Computed values

With ωB97M-V//PBE0-D3(BJ), we obtain for the gas-phase reaction [BMe2(OMe)]2 → 2 BMe2(OMe) (remark: not checked against measurements) a dissociation enthalpy at 298 K of 25.3 kJ/mol, a Gibbs energy of reaction at 298 K and 1 bar of -43 kJ/mol, a Gibbs energy of reaction at 500 K and 1 bar of -87 kJ/mol and a Gibbs energy of reaction at 700 K and 1 bar of -128 kJ/mol.
Calculations on the reaction H(g) + Br* → HBr(g) (abstraction by a radical) at a surface Si atom on (111) face of silicon capped with bromine atoms (slab model with a 1.15 nm² lateral cell) with r2SCAN+rVV10 (remark: a structure isn't fully relaxed; its electronic state is in doubt) yield a zero-point correction to the activation barrier (from the adsorbed state) of 0.02 eV and a zero-point correction to the transition-state energy (relative to the separated reactants) of 0.15 eV.
Calculations on pseudomorphic Re on Ir(100) with rev-vdW-DF2 (remark: the same calculation in r2SCAN+rVV10 missed its lab check on wetting) yield an energy per atom to add monolayer 1 from the unstrained bulk metal (negative if it wets) of 0.35 eV, an energy per atom to add monolayer 2 from the unstrained bulk metal of -0.03 eV, an energy per atom to add monolayer 3 from the unstrained bulk metal of -0.03 eV, a change in surface energy from the first monolayer, against the bulk metal of 0.76 J/m², a binding energy per atom of the first monolayer against free atoms (positive if bound) of 7.73 eV and an energy per atom to bury the first monolayer under the substrate's top layer of -0.98 eV.
With LDA, we obtain for the AbA-CaC stacking configuration of an R-type MoSe2-on-WSe2 bilayer (bottom-up stacking notation, uppercase anions, strained into a commensurate 1×1 cell, clamped-ion calculation with symmetric dual-gate doping and 300 K carriers) (remark: not checked against measurements) an electronic free energy relative to AbA BcB stacking with 3×10¹³ electrons per cm² of 0.91 meV per unit cell.
Calculations on initially bare Si0.5Ge0.5(100), with buckled dimers (p(2×2)), after adsorbing 1.6 F per nm² (periodic surface cell, 1.23 nm² in area) with rev-vdW-DF2//r2SCAN+rVV10 (remark: one random arrangement of the alloy; r2SCAN+rVV10 missed its lab check on level shifts) yield a shift of the vacuum level from the unmodified surface (against the potential deep in the slab) of 0.36 eV.
Calculations on Pca2₁ ZrO2 with 6.25% Mn on cation sites, compensated by vacancies on 3.12% of O sites (0 GPa, Zr30Mn2O62 quasirandom supercell, single configuration, single domain, 1-axis on the long axis, 3-axis on the polarization vector as defined from cubic fluorite) with LDA (remark: not checked against measurements) yield a piezoelectric constant e33 of -1.50 C/m², a piezoelectric constant e31 of -0.93 C/m², a piezoelectric constant e32 of -1.64 C/m², a piezoelectric constant e15 of -0.11 C/m² and a piezoelectric constant e24 of 0.69 C/m².
Calculations on H at an interstitial site near the interface between HfO2/SiO2 and strained Si0.75Ge0.25(001) (in-plane lattice parameter of Si) (1.0 Å into the Si0.75Ge0.25 from interface 1, the upper (001) face of Si0.75Ge0.25 against SiO2, bonded to 2 Si at charge +1, bonded to 1 Si at charge -1) with HSE (remark: one site in one model) yield a net spin moment (charge state +1) of 0.00 μB, a length of the H atom's shortest bond, to Si (charge state +1) of 1.578 Å and an intrinsic atomic orbital (IAO) charge of the H atom (charge state +1) of -0.17 e.
Calculations on germanium-doped ZrO2 in the polar Pca2_1 phase, Ge on 6.25% of cation sites (film orientation (111), biaxial strain +2%, one Zr30Ge2O64 SQS, switching path: uniform, via Pbcm, oxygen through the cation planes) with r²SCAN (remark: the same calculation in r2SCAN+rVV10 missed its lab check; the polar phase is strongly distorted; real films switch at far lower fields) yield an intrinsic coercive field from the path's steepest slope (forward) of 18.8 MV/cm and an intrinsic coercive field from the path's steepest slope (backward) of 17.2 MV/cm.
Calculations on an O atom (bonded to 2 In and 2 Ga; 3.04 Å from the defect) at an O vacancy holding one H (charge +1; as H on metal; the missing O was bonded to 2 In and 1 Ga; nearest metals In at 2.0 Å, In at 2.1 Å, Ga at 2.8 Å, In at 3.1 Å and Ga at 3.2 Å) in amorphous In-Ga oxide (In:Ga = 2:1) with LAK on r2SCAN geometries (remark: such values missed their lab check; a learned potential made the glass; includes a lasting rearrangement of the glass) yield a quadrupole coupling C_Q of ¹⁷O of 4.39 MHz.
With r2SCAN+rVV10, we obtain for initially bare monoclinic ZrO2(-111), after adsorbing 0.8 HBr per nm² (1.33 nm² cell) a mean Bader charge (added Br bonded to 1 Zr) of -0.70 e and a mean Br-Zr bond length (added Br bonded to 1 Zr) of 2.756 Å.
Calculations on cyclo[CCCH2CH2CHCHCH2CH2]_ad + O_ad → cyclo[CCCH2CH2CHCHCH2CH]_ad + OH_ad on the (0001) surface of Ru with harmonic transition-state theory on optB88-vdW//rev-vdW-DF2 (remark: the same calculation in rev-vdW-DF2 missed its lab check on barriers) yield a log10 of the forward rate constant in s⁻¹ (200 °C, per site at unit coverages) of -1.9, a log10 of the forward rate constant in s⁻¹ (300 °C, per site at unit coverages) of 0.7, a log10 of the forward rate constant in s⁻¹ (400 °C, per site at unit coverages) of 2.5 and a log10 of the backward rate constant in s⁻¹ (300 °C, per site at unit coverages) of 4.3.
Calculations on rutile TiO2 with 1 Ti replaced by Al and 1 by Ta in a supercell of 8 formula units (most stable ordering identified (Cm), optimized at zero stress, undistorted rutile axes labeled so that a ≤ b) with PBEsol on r2SCAN+rVV10 geometries (remark: this method missed its lab check) yield an optical permittivity along a of 6.50, an optical permittivity along b of 6.50 and an optical permittivity along c of 7.51.
With r²SCAN, we obtain for the bcc Mo(110) / R-3m CaSi2(11-20) junction (stack given from the bottom upwards, 10:1 matched surface cells, coherency strain up to 1.4%, azimuthal misorientation 1° between successive crystals' close-packed rows) (remark: an idealized interface) a net Bader charge per area of the lower Mo of 0.6 e/nm² and a net Bader charge per area of the upper CaSi2 of -0.6 e/nm².
With scalar-relativistic r2SCAN, we obtain for the isolated neutral As–Re diatomic system (state: lowest found, ratio: interaction energy / unscreened nuclear repulsion energy) (remark: not checked against measurements; lacks spin-orbit coupling, which matters here) a screening function (1.6 Å apart) of 0.000403, a screening function (1.8 Å apart) of 2.6e-05, a screening function (2 Å apart) of -0.000129 and a screening function (2.2 Å apart) of -0.000173.
Calculations on the isolated neutral He–O diatomic system (lowest potential curve found, separated-atom asymptote set to zero) with scalar-relativistic PBE0 (remark: not checked against measurements) yield an interaction energy (0.25 Å apart) of 274.9 eV, an interaction energy (0.3 Å apart) of 178.4 eV, an interaction energy (0.35 Å apart) of 117.9 eV, an interaction energy (0.4 Å apart) of 78.90 eV, an interaction energy (0.45 Å apart) of 53.33 eV and an interaction energy (0.5 Å apart) of 36.33 eV.
Calculations on the gas-phase reaction Zr(SiH3)Cl3 → ZrCl3 + SiH3 with a collision-limit estimate on CCSD(T)//PBE0-D3(BJ) (remark: not checked against measurements) yield a log10 of an upper bound on the high-pressure rate constant in s⁻¹ (200 °C) of -7.3, a log10 of an upper bound on the high-pressure rate constant in s⁻¹ (300 °C) of -2.9 and a log10 of an upper bound on the high-pressure rate constant in s⁻¹ (400 °C) of 0.2.